| crystal | symmetry | functional | atomic volume [Å³/atom] |
|---|---|---|---|
| rhombohedral SnPbCl$_{4}$ | R$\bar{3}$m | r²SCAN+rVV10 | 29.4 |